DFT results

formula & case & functional & remark & result \\
\hline
unsupported (100) thin film of polar orthorhombic HfO$_{2}$ (space group Pmn21) with a thickness of 8 metal-atom layers & indexed with a = 3.4 Å, b = 5.1 Å, c = 3.8 Å, no adsorbates & HSE06 on r2SCAN+rVV10 geometries & not checked against measurements & surface energy γ (mean of both faces) 1.8 J/m^2; ΔE vs. bulk monoclinic (P21/c) 684.3 meV per cation; energy of the parent bulk crystal relative to the bulk monoclinic (P21/c) phase 135.6 meV per cation; magnitude of the vacuum-level offset between the two faces 0.00 eV \\
a free-standing (001) film of 2 cation layers cut from monoclinic (P21/c) ZrO2 & with 2 × (O replaced by 2 F) on each face per 27 Å² cell & LDA on r2SCAN+rVV10 geometries & not checked against measurements & surface energy γ (mean of both faces, relative to the crystal and free HF and H2O at 0 K) -1.1 J/m^2; energy with respect to the bulk monoclinic (P21/c) phase and isolated HF and H$_{2}$O molecules at 0 K -880.8 meV per cation; ΔE per O → 2 F exchange vs. the bare slab (HF in, H$_{2}$O out, negative if favorable) -2.548 eV; magnitude of the vacuum-level offset between the two faces 0.00 eV \\
a free-standing (001) film of 6 cation layers cut from monoclinic (P21/c) Hf0.5Zr0.5O2 & Hf and Zr in alternate planes, with 1 × (O replaced by 2 F) on each face per 27 Å² cell & r2SCAN on r2SCAN+rVV10 geometries & not checked against measurements & surface energy γ (mean of both faces, relative to the crystal and free HF and H2O at 0 K) -0.1 J/m^2; energy with respect to the bulk monoclinic (P21/c) phase and isolated HF and H$_{2}$O molecules at 0 K -17.1 meV per cation; energy of the parent bulk crystal relative to the bulk monoclinic (P21/c) phase 0.3 meV per cation; ΔE per O → 2 F exchange vs. the bare slab (HF in, H$_{2}$O out, negative if favorable) -2.877 eV; magnitude of the vacuum-level offset between the two faces 0.07 eV \\